r2SCAN predicts that a complex of a vacant Mo site and an O substitutional on S in 2H-molybdenum disulfide (2H polytype, at the measured lattice, charge -2, C1 symmetry, atom: the defect's O, with 2 Mo as neighbours) (remark: the structure may be metastable in r2SCAN) has a bond angle θ(Mo-O-Mo) of 98 °.